Simulation summary

A neutral Zn vacancy (VZn) in ZnCdMgSe3 (Cm) (36-atom supercell, elemental reference states) was studied in PBEsol, where its energy of formation equals 3.66 eV.

A neutral Si-on-Pd antisite (SiPd) in PdCoSi (P4/nmm) (supercell size: 24 atoms) was studied in r2SCAN, where its DOS near EF (about ±0.4 eV) equals 0.585 states/eV per atom.

Within HSE06, Ta4NbVN6 (P-6) is found to have a DOS near EF (about ±0.4 eV) of 0.101 states/eV per atom.

GaAl2Pt3Zr3 (Amm2) was studied in PBEsol (remark: doubtful: the cell and its end members may not have kept one structure), where its ΔE_mix vs. P-62m ZrPtGa and P-62m ZrPtAl equals -0.482 meV atom⁻¹.

ordered InTe0.25S0.75 (Fmm2) was studied in HSE06 (remark: doubtful: the cell and its end members may not have kept one structure), where its ΔE_mix vs. I4/mcm InTe and I4/mcm InS equals 22.64 meV atom⁻¹.

A sheet of PbGe2Br6 (C2/m) (2 layers) was studied in mBEEF, where its EA equals 4.23 eV.

Within r2SCAN+rVV10+SOC, a neutral Sr self-interstitial (Sr_i) in AuSr6N (C2/m) (supercell size: 32 atoms) is found to have a DOS near EF (about ±0.4 eV) of 0.735 states/eV per atom.

Within HSEsol, neutral interstitial H (H_i) in AgPtF6 (R-3) (supercell size: 32 atoms) is found to have a DOS near EF (about ±0.4 eV) of 0.437 states/eV per atom.

Within HSE06, a neutral vanadium vacancy (Vac_V) in VNb2Hf2C5 (R-3m) (40-atom supercell, elemental reference states) (remark: doubtful: it includes the strain energy of another functional's geometry) is found to have an energy of formation of 5.24 eV.

A thin film exposing the (001) face of Au2Ca4Sr (with a thickness of about 8 Å, orientation given in the ordered crystal's own axes) was studied in PBEsol, where its DOS near EF (about ±0.2 eV) equals 0.690 states/eV per atom.

Sc4CP2 (Pbam) was studied in MACE-MPA-0 (machine-learned potential), where its incompressibility equals 99 GPa.

Within HSE06, a P dopant on an O site (PO) (site 3 of 7) in Zr2La2GeO9 (C2/m) (site fraction 1/18) is found to have a cell parameter a of 17.62 Å, a lattice constant b of 6.125 Å, a lattice constant c of 8.399 Å, an average distance from the dopant site to its nearest neighbor of 2.212 Å and a change in cell volume per atom of 5.907 %.

N substituting for C (site 2 of 2) in beta-Nb2C (P-31m) (1 in 9) was studied in r2SCAN+SOC, where its ΔE_sub equals -1.45 eV.

The (11-20) surface of BaPdAs (P-6m2) (6.5 Å film) was studied in HSE06 (remark: doubtful: it includes the strain energy of another functional's geometry), where its specific surface energy equals 0.80 J/m^2.

A Ta dopant on a Mo site (TaMo) (site 2 of 2) in AlMo2C (R3m) (site fraction 1/14) was studied in r2SCAN, where its DOS near EF (about ±0.4 eV) equals 0.547 states/eV per atom.

The (11-20) surface of K2SiH6 (P-3m1) (10.6 Å film) was studied in PBEsol+D3(BJ) (remark: doubtful: it includes the strain energy of another functional's geometry), where its specific surface energy equals 0.57 J/m^2.